Relaxed structures from a DFT study of these cases:
- a bilayer of GaSe-type GaInSe2 (Se-Ga-In-Se from the bottom) on GaSe-type GaInSe2 (Se-In-Ga-Se from the bottom) in AbbA BccB stacking; sites lettered from the bottom, anions in capitals
- a bilayer of GaSe-type GaInSe2 (Se-Ga-In-Se from the bottom) on GaSe-type GaInSe2 (Se-In-Ga-Se from the bottom) midway between AbbA BccB and AbbA CaaC stacking; sites lettered from the bottom, anions in capitals
- a bilayer of GaSe-type GaInSe2 (Se-Ga-In-Se from the bottom) on GaSe-type GaInSe2 (Se-In-Ga-Se from the bottom) in AbbA AbbA stacking; sites lettered from the bottom, anions in capitals
- a bilayer of GaSe-type GaInSe2 (Se-Ga-In-Se from the bottom) on GaSe-type GaInSe2 (Se-In-Ga-Se from the bottom) sliding from AbbA BccB to AbbA CaaC stacking; sites lettered from the bottom, anions in capitals
- a bilayer of GaSe-type GaInSe2 (Se-Ga-In-Se from the bottom) on GaSe-type GaInSe2 (Se-In-Ga-Se from the bottom) with its upper layer shifted 1/6 of the cell's long diagonal from AbbA AbbA stacking; sites lettered from the bottom, anions in capitals
- a bilayer of GaSe-type GaInSe2 (Se-Ga-In-Se from the bottom) on GaSe-type GaInSe2 (Se-In-Ga-Se from the bottom) with its upper layer shifted 5/12 of the cell's long diagonal from AbbA AbbA stacking; sites lettered from the bottom, anions in capitals

They can include metastable forms, forms that only their symmetry keeps from distorting, and reference structures, such as a clean host or a free molecule. Many lattices were held, and may come from another functional.

A free-standing sheet (2 Ga, 2 In and 4 Se atoms), relaxed in r2SCAN+rVV10:
8
Lattice="3.3537 -1.9363 0 3.3537 1.9363 0 0 0 28" pbc="T T F"
Se 0 0 6.932
In 2.236 0 8.281
Ga 2.236 0 10.895
Se 0 0 12.014
Se 0 0 15.986
Ga 2.236 0 17.105
In 2.236 0 19.719
Se 0 0 21.068

A free-standing sheet (2 Ga, 2 In and 4 Se atoms), relaxed in r2SCAN+rVV10 with the layers' lateral shift held:
8
Lattice="3.3537 -1.9363 0 3.3537 1.9363 0 0 0 28" pbc="T T F"
Se 0.023 0 7.093
In 2.258 0 8.443
Ga 2.215 0 11.057
Se 6.683 0 12.175
Se 1.135 0 15.825
Ga 3.364 0 16.943
In 3.34 0 19.557
Se 1.104 0 20.907

A free-standing sheet (2 Ga, 2 In and 4 Se atoms), relaxed in r2SCAN+rVV10:
8
Lattice="3.3537 -1.9363 0 3.3537 1.9363 0 0 0 28" pbc="T T F"
Se 0 0 7.305
In 2.236 0 8.655
Ga 2.236 0 11.269
Se 0 0 12.386
Se 2.236 0 15.615
Ga 4.472 0 16.731
In 4.472 0 19.345
Se 2.236 0 20.695

A free-standing sheet (2 Ga, 2 In and 4 Se atoms), relaxed in r2SCAN+rVV10 with the layers' lateral shift held:
8
Lattice="3.3537 -1.9363 0 3.3537 1.9363 0 0 0 28" pbc="T T F"
Se 6.699 0 7.267
In 2.227 0 8.616
Ga 2.244 0 11.231
Se 0.009 0 12.348
Se 2.787 0 15.652
Ga 5.027 0 16.769
In 5.036 0 19.384
Se 2.8 0 20.733

A free-standing sheet (2 Ga, 2 In and 4 Se atoms), relaxed in r2SCAN+rVV10 with the layers' lateral shift held:
8
Lattice="3.3537 -1.9363 0 3.3537 1.9363 0 0 0 28" pbc="T T F"
Se 6.705 0 7.239
In 2.233 0 8.588
Ga 2.24 0 11.202
Se 0.001 0 12.319
Se 3.355 0 15.681
Ga 5.594 0 16.798
In 5.587 0 19.412
Se 3.351 0 20.761

A free-standing sheet (2 Ga, 2 In and 4 Se atoms), relaxed in rev-vdW-DF2:
8
Lattice="3.3812 -1.9522 0 3.3812 1.9522 0 0 0 28" pbc="T T F"
Se 0 0 6.928
In 2.254 0 8.295
Ga 2.254 0 10.927
Se 0 0 12.068
Se 0 0 15.932
Ga 2.254 0 17.073
In 2.254 0 19.705
Se 0 0 21.072

A free-standing sheet (2 Ga, 2 In and 4 Se atoms), relaxed in rev-vdW-DF2 with the layers' lateral shift held:
8
Lattice="3.3812 -1.9522 0 3.3812 1.9522 0 0 0 28" pbc="T T F"
Se 0.019 0 7.082
In 2.273 0 8.448
Ga 2.238 0 11.08
Se 6.741 0 12.221
Se 1.147 0 15.779
Ga 3.394 0 16.92
In 3.365 0 19.552
Se 1.111 0 20.918

A free-standing sheet (2 Ga, 2 In and 4 Se atoms), relaxed in rev-vdW-DF2:
8
Lattice="3.3812 -1.9522 0 3.3812 1.9522 0 0 0 28" pbc="T T F"
Se 0 0 7.297
In 2.254 0 8.663
Ga 2.254 0 11.296
Se 0 0 12.436
Se 2.254 0 15.565
Ga 4.508 0 16.704
In 4.508 0 19.336
Se 2.254 0 20.703

A free-standing sheet (2 Ga, 2 In and 4 Se atoms), relaxed in rev-vdW-DF2 with the layers' lateral shift held:
8
Lattice="3.3812 -1.9522 0 3.3812 1.9522 0 0 0 28" pbc="T T F"
Se 6.752 0 7.256
In 2.243 0 8.622
Ga 2.265 0 11.254
Se 0.011 0 12.395
Se 2.809 0 15.606
Ga 5.069 0 16.745
In 5.077 0 19.378
Se 2.823 0 20.744

A free-standing sheet (2 Ga, 2 In and 4 Se atoms), relaxed in rev-vdW-DF2 with the layers' lateral shift held:
8
Lattice="3.3812 -1.9522 0 3.3812 1.9522 0 0 0 28" pbc="T T F"
Se 6.759 0 7.23
In 2.25 0 8.596
Ga 2.26 0 11.228
Se 0.002 0 12.369
Se 3.383 0 15.631
Ga 5.641 0 16.772
In 5.631 0 19.404
Se 3.377 0 20.77

A free-standing sheet (2 Ga, 2 In and 4 Se atoms), relaxed in optB86b-vdW:
8
Lattice="3.3714 -1.9465 0 3.3714 1.9465 0 0 0 28" pbc="T T F"
Se 0 0 6.933
In 2.248 0 8.304
Ga 2.248 0 10.931
Se 0 0 12.075
Se 0 0 15.925
Ga 2.248 0 17.069
In 2.248 0 19.696
Se 0 0 21.067

A free-standing sheet (2 Ga, 2 In and 4 Se atoms), relaxed in optB86b-vdW with the layers' lateral shift held:
8
Lattice="3.3714 -1.9465 0 3.3714 1.9465 0 0 0 28" pbc="T T F"
Se 0.02 0 7.083
In 2.268 0 8.454
Ga 2.23 0 11.081
Se 6.72 0 12.225
Se 1.145 0 15.775
Ga 3.385 0 16.919
In 3.354 0 19.546
Se 1.106 0 20.917

A free-standing sheet (2 Ga, 2 In and 4 Se atoms), relaxed in optB86b-vdW:
8
Lattice="3.3714 -1.9465 0 3.3714 1.9465 0 0 0 28" pbc="T T F"
Se 0 0 7.295
In 2.248 0 8.666
Ga 2.248 0 11.294
Se 0 0 12.437
Se 2.248 0 15.564
Ga 4.495 0 16.706
In 4.495 0 19.333
Se 2.248 0 20.704

A free-standing sheet (2 Ga, 2 In and 4 Se atoms), relaxed in optB86b-vdW with the layers' lateral shift held:
8
Lattice="3.3714 -1.9465 0 3.3714 1.9465 0 0 0 28" pbc="T T F"
Se 6.732 0 7.254
In 2.236 0 8.626
Ga 2.259 0 11.253
Se 0.011 0 12.396
Se 2.801 0 15.605
Ga 5.054 0 16.747
In 5.063 0 19.374
Se 2.815 0 20.745

A free-standing sheet (2 Ga, 2 In and 4 Se atoms), relaxed in optB86b-vdW with the layers' lateral shift held:
8
Lattice="3.3714 -1.9465 0 3.3714 1.9465 0 0 0 28" pbc="T T F"
Se 6.739 0 7.228
In 2.244 0 8.599
Ga 2.254 0 11.227
Se 0.002 0 12.37
Se 3.373 0 15.63
Ga 5.625 0 16.773
In 5.615 0 19.401
Se 3.368 0 20.772

A free-standing sheet (2 Ga, 2 In and 4 Se atoms), relaxed in LDA:
8
Lattice="3.3107 -1.9114 0 3.3107 1.9114 0 0 0 28" pbc="T T F"
Se 0 0 7.032
In 2.207 0 8.384
Ga 2.207 0 10.961
Se 0 0 12.086
Se 0 0 15.914
Ga 2.207 0 17.039
In 2.207 0 19.616
Se 0 0 20.968

A free-standing sheet (2 Ga, 2 In and 4 Se atoms), relaxed in LDA with the layers' lateral shift held:
8
Lattice="3.3107 -1.9114 0 3.3107 1.9114 0 0 0 28" pbc="T T F"
Se 0.014 0 7.191
In 2.221 0 8.543
Ga 2.195 0 11.12
Se 6.606 0 12.244
Se 1.118 0 15.756
Ga 3.32 0 16.88
In 3.299 0 19.457
Se 1.092 0 20.809

A free-standing sheet (2 Ga, 2 In and 4 Se atoms), relaxed in LDA:
8
Lattice="3.3107 -1.9114 0 3.3107 1.9114 0 0 0 28" pbc="T T F"
Se 0 0 7.447
In 2.207 0 8.798
Ga 2.207 0 11.376
Se 0 0 12.501
Se 2.207 0 15.5
Ga 4.414 0 16.624
In 4.414 0 19.201
Se 2.207 0 20.553

A free-standing sheet (2 Ga, 2 In and 4 Se atoms), relaxed in LDA with the layers' lateral shift held:
8
Lattice="3.3107 -1.9114 0 3.3107 1.9114 0 0 0 28" pbc="T T F"
Se 6.61 0 7.401
In 2.195 0 8.753
Ga 2.219 0 11.331
Se 0.011 0 12.455
Se 2.751 0 15.545
Ga 4.964 0 16.669
In 4.971 0 19.247
Se 2.764 0 20.599

A free-standing sheet (2 Ga, 2 In and 4 Se atoms), relaxed in LDA with the layers' lateral shift held:
8
Lattice="3.3107 -1.9114 0 3.3107 1.9114 0 0 0 28" pbc="T T F"
Se 6.617 0 7.37
In 2.203 0 8.722
Ga 2.213 0 11.3
Se 0.002 0 12.424
Se 3.313 0 15.576
Ga 5.524 0 16.7
In 5.513 0 19.278
Se 3.307 0 20.63

A free-standing sheet (2 Ga, 2 In and 4 Se atoms), relaxed in r2SCAN+rVV10 with the layers' lateral shift held:
8
Lattice="3.3537 -1.9363 0 3.3537 1.9363 0 0 0 28" pbc="T T F"
Se 3.349 1.92 7.173
In 2.231 -0.017 8.522
Ga 2.242 0.014 11.136
Se 3.357 -1.917 12.254
Se 3.357 0.465 15.746
Ga 5.596 0.47 16.864
In 5.585 0.501 19.478
Se 3.349 0.501 20.827
